compound  system  functional  remark  change in peak energy of the proposed reaction pathway from the clean surface, both referenced to the gas phase [eV]
the reaction H2O2* → 2 OH* on Ir(111) precovered with 1.9 (MeCp) per nm²  1.61 nm² cell  optB88-vdW//rev-vdW-DF2  the same calculation in rev-vdW-DF2 missed its lab check on clean surfaces' barriers; no saddle was found on the path; the clean surface's cell may differ in width  -0.13